Computed values

- (100) rutile-type WO₂ surface, 5.0 Å thick film: PBE E_vac − E_F 6.22 eV; vs expt.: WO2 (P21/c): work function = 4.95 eV